Calculated properties

* Ga<sub>2</sub>Al<sub>2</sub>N<sub>2</sub>AsP (space group P2): AM05 (remark: doubtful) DOS within ~0.2 eV of E<sub>F</sub> 0.096 states/eV per atom
* Ti<sub>2</sub>GaSi (space group P6<sub>3</sub>/mmc): PBEsol calculated bandgap energy 0.00 eV